Q: What does Boltzmann equation in the hybrid HSE06 give for ZnCo2O4 in Fd-3m (temperature: 300)?
A: The average κL at room temperature (HSE06, BTE) is 64.51 W m-1 K-1, the lowest principal lattice thermal conductivity κ_lat at room temperature with the HSE06 hybrid functional is 64.5 W m-1 K-1, the max-to-min anisotropy ratio of the phonon thermal conductivity at room temperature from HSE06 BTE calculations is 1.00, the average phonon linewidth as a percentage of frequency at room temperature from a BTE calculation at the HSE06 level is 0.31 % and the wave-like tunneling fraction of κL at room temperature from the Boltzmann transport equation with HSE06 is 1.08 %.

Q: What does DFT (r2SCAN) give for rhombohedral CdGe4Si4S(0001) surface in R3m?
A: The surface energy per unit area is 0.81 J/m^2.

Task: estimate the DFT (r2SCAN) result for cubic ScHfRuIr in F-43m.
Answer: average volume per atom 16.7 Å³ per atom

Task: estimate the DFT (r2SCAN) result for rhombohedral Al2SiC in R3m.
Answer: spin polarization P of the electric current (P < 0 for minority spin) 0.00 %, minimum directional plasma frequency 4.52 eV, largest principal value of the plasma frequency tensor 7.02 eV, ρλ 11.1 10⁻¹⁶ Ω m², ρλ along the best axis 9.6 10⁻¹⁶ Ω m² and highest ρλ among the transport axes 16.3 10⁻¹⁶ Ω m²

Q: What does DFT (r2SCAN) give for CuAs2 in P21/c (temperature: 300)?
A: The lattice thermal conductivity κL in the c direction at room temperature from the phonon BTE with the r2SCAN functional is 2.43 W m-1 K-1.

Task: estimate the DFT (r2SCAN) result for BeAlAsTe in R3m.
Answer: average volume per atom 22.8 Å³ per atom

Q: What does DFT (r2SCAN) give for cubic ordered Ta0.5Nb0.5 in Pm-3m?
A: The net magnetic moment μ is 0.00 μB per atom.

Q: What does DFT (r2SCAN) give for orthorhombic ordered PbTe0.5S0.5(010) surface in Pmn2_1?
A: The E_vac − E_VBM is 4.59 eV.

Q: What does DFT (r2SCAN) give for LiVO3 in P21/c?
A: The high-frequency relative permittivity is 3.59, the wavenumber of the lowest optical phonon at the Γ point is 52 cm-1, the highest Γ-point phonon frequency including LO–TO splitting is 1040 cm-1 and the mean wavenumber of the polar vibrational modes is 207 cm-1.

Q: What does DFT (r2SCAN) give for monoclinic Mg4CrS5 in Cc?
A: The E_f is -1.51 eV atom⁻¹.

Q: What does r2SCAN+rVV10 give for tetragonal barium acetylide(001) surface?
A: The surface energy per unit area is 0.48 J/m^2.

Q: What does Boltzmann equation in PET-MAD, on a structure that the potential relaxed and DFT didn't give for orthorhombic CaPtO3 in Cmcm (temperature: 300)?
A: The directionally averaged lattice contribution to the thermal conductivity at room temperature (MLFF + BTE) is 28.07 W m-1 K-1, the isotopically pure mean κL at room temperature (MLIP, BTE) is 28.51 W m-1 K-1, the mode-averaged relative phonon linewidth ⟨Γ/ω⟩ (MLFF + BTE, 300 K) is 0.71 %, the proportion of lattice thermal conductivity due to interband phonon tunnelling at room temperature (Boltzmann transport, machine-learned interatomic potential) is 0.64 %, the proportion of heat-carrying phonon scattering due to 4-phonon interactions at room temperature (Peierls-Boltzmann equation, machine-learning force field) is 5.0 % and the Λ at κ_cum/κL = 0.5 (MLP-based phonon BTE, 300 K) is 48.5 nm.

Q: What does DFT (r2SCAN) give for Pt2Mo-type MoNi2(101) surface (no spin)?
A: The surface energy per unit area is 2.47 J/m^2.

Q: What does MPB, on r2SCAN with the gap of HSE06 give for orthorhombic YSb3S6 in Pmn2_1?
A: The minimum waveguide pitch (two guides, λ = 1310 nm) is 983 nm.

Q: What does rev-vdW-DF2 give for rhombohedral TlPb2BiAsF5 in R3m (no spin)?
A: The calculated minimum direct band gap is 0.74 eV.

Task: estimate the r2SCAN+rVV10 result for Ir4Ge3As2Se3 in P1.
Answer: average volume per atom 17.8 Å³ per atom

Q: What does phonons at Γ and the response to a field (r2SCAN+rVV10) give for AgTe7 in C2 (temperature: 600, bands: hse06, carriers: electrons, doping: 19)?
A: The total (electronic + ionic) dielectric constant passed to AMSET is 37.3 and the effective energy of the polar optical phonons is 11 meV.

Q: What does DFT (r2SCAN) give for tetragonal Mg7Ti9N16 in P-42m?
A: The shear modulus is 180 GPa and the elastic modulus (E) is 426 GPa.

Q: What does DFT (r2SCAN) give for orthorhombic PtGeS in Pca2_1?
A: The shear modulus is 86 GPa and the elastic modulus (E) is 217 GPa.

Q: What does r2SCAN+U give for CuBe2AlO4 in P-3m1?
A: The ε(0) is 8.2.

Q: What does DFT (r2SCAN) give for hexagonal Mg3N2 (trimagnesium dinitride) in P6_3/mmc?
A: The E_f is -0.85 eV atom⁻¹.
Experiment gives Mg3N2 (Ia-3) a formation enthalpy of -461.08 kJ/mol (298 K).

Q: What does DFT (r2SCAN) give for tetragonal ZnBe2O3 in I-4m2 (temperature: 300)?
A: The LTC in the direction of easiest heat flow at room temperature from the phonon Boltzmann equation at the r2SCAN level is 56.18 W m-1 K-1, the lattice contribution to the thermal conductivity at room temperature (directional average, single isotope per element, r2SCAN + BTE) is 50.01 W m-1 K-1, the 4-phonon to total scattering rate ratio for heat-carrying modes (phonon BTE, r2SCAN, 300 K) is 4.5 %, the cutoff MFP giving half of the total lattice thermal conductivity at room temperature by the BTE with the r2SCAN meta-GGA is 64.6 nm, the aa component of the lattice thermal conductivity tensor at room temperature (BTE with r2SCAN force constants) is 56.18 W m-1 K-1 and the κ_lat,b (300 K, BTE, r2SCAN) is 56.18 W m-1 K-1.

Task: estimate the DFT (r2SCAN) result for hexagonal LiPtGa(10-13) surface in P6_3/mmc.
Answer: surface energy per unit area 0.94 J/m^2

Task: estimate the phonons alone in r2SCAN, at 300 K result for Ti5Ge3 in P63/mcm.
Answer: electron λ_mfp (300 K, r2SCAN, any SOC correction applied) 4.4 nm and ρph(300 K) 56.16 uOhm cm
In experiments on Ti5Ge3 (P63/mcm), the resistivity is 163.9 μΩ cm (298 K).

Task: estimate the DFT (r2SCAN) result for SnGe2O6 in C2/c.
Answer: net magnetic moment μ 0.00 μB per atom

Q: What does DFT (r2SCAN) give for a (110) slab of cubic RbAu (rubidium auride) in Fm-3m?
A: The surface energy per unit area is 0.19 J/m^2.

Task: estimate the DFT (r2SCAN) result for rhombohedral IrAlSi6(01-15) surface in R-3m.
Answer: surface energy per unit area 1.28 J/m^2

Q: What does DFT (r2SCAN) give for Sc2VB4N in R-3m (spin-orbit: if heavy)?
A: The ρph(300 K) along the best-conducting direction (r2SCAN, SOC-corrected where applicable) is 11.53 uOhm cm, the resistivity anisotropy ρ_max/ρ_min (r2SCAN, with any spin-orbit correction) is 2.16, the Ziman resistivity ρe-ph at T = 77 K (r²SCAN plus SOC correction, if any) is 0.49 uOhm cm, the temperature coefficient of resistivity (TCR) due to electron-phonon scattering at room temperature is 0.536 % per K, the electron Drude lifetime τD at room temperature from r2SCAN, with spin–orbit correction if any is 23.5 fs and the ħω_p (r2SCAN, incl. any SOC correction) is 3.85 eV.

Q: What does DFT (r2SCAN) give for tetragonal Mg3InGaSn3Sb8(102) surface in P-4?
A: The surface energy per unit area is 0.52 J/m^2.

Q: What does DFT (r2SCAN) give for monoclinic ordered CdSe1.5S0.5(010) surface in P2_1?
A: The surface energy per unit area is 0.31 J/m^2.

Q: What does DFT (r2SCAN) give for monoclinic ordered Ga0.6Al0.4As(42-3) surface in C2?
A: The surface energy per unit area is 0.78 J/m^2.

Task: estimate the r2SCAN+rVV10 result for tetragonal HgCd2S3 in I-4m2.
Answer: E_f -0.59 eV atom⁻¹